Computed values

DFT (r2SCAN) predicts that BaNbP2O8 [#164] (strained +3.38% in shear between [0001] and [1-100]) has an energy relative to the unstrained structure of 1.834 meV atom⁻¹ and a shear stress τ of 1.178 GPa. DFT (r2SCAN) predicts that B6As5Sb [#6] (-2% (100) biaxial strain) has a mh* (harmonic average over directions) of 0.227 m₀, an energy relative to the unstrained structure of 12.96 meV atom⁻¹ and an average in-plane normal stress (+ tensile, − compressive) of -7.371 GPa.